Computed values

When MgNi2F6 (P-31m) is calculated with r2SCAN+U, the density is 4.35 g/cm³ and the energy above competing phases is 28 meV/atom.
When RbNaO (P4/nmm) is calculated with r²SCAN, the density is 3.88 g/cm³, the energy above competing phases is -6 meV/atom and the cohesive energy is 2.77 eV/atom.